Computed values

compound  space group  method  electron effective mass m* [m0]
tetragonal PbCaZr₂O₆  P4/mmm  DFT (r2SCAN)  0.65